First-principles data

Compound; Symmetry; System; Functional; Lowest optical phonon at the zone centre (negative if imaginary) [cm⁻¹]
Pb2SnSTe2; P3m1; at 6 GPa; LDA; 62.42
Li2HfCl6; R-3, #148; -; rev-vdW-DF2; 90.03
SrCaO2; P4/mmm, #123; P = 6 GPa; rigid-ion Morse (force field); 121.8
Ge6SiC; R3m, #160; -; PBEsol; 53.36